Calculated properties

HSE06@PBE gives CaF2 [Fm-3m] (biaxial ε∥ = +1%, (001) plane) a computed E_gap of 9.1 eV. Experiment gives unstrained CaF2 (fluorite, Fm-3m) a band gap of 12.2 eV (low temperature).
revTPSS predicts that Mn2Se3 [R-3] has a computed E_gap of 0.0 eV.